Simulation summary

- amorphous InGaZnO4 of low density (4.75 g/cm³), O atom (bonded to 1 In, 2 Ga and 1 Zn at 1.86 to 2.41 Å), defect-free, quenched sample 6: LAK on r2SCAN geometries (remark: such values missed their lab check; a learned potential made the glass) ¹⁷O quadrupolar coupling constant C_Q 2.65 MHz